Simulation summary

Formula	System	Functional	Remark	¹⁷O quadrupole coupling C_Q (eQV_zz/h) [MHz]
low-density amorphous InGaZnO₄ (5.53 g/cm³)	O atom (bonded to 1 In, 1 Ga and 1 Zn; to 2 In, 1 Ga and 1 Zn without the defect; 3.95 Å from the defect) at interstitial H (charge +1; as a hydroxyl; nearest metals In at 2.6 Å, In at 2.6 Å, Ga at 2.8 Å, Zn at 3.1 Å and In at 3.1 Å)	HSE06 on r2SCAN geometries	such values missed their lab check; a learned potential made the glass; includes a lasting rearrangement of the glass	4.36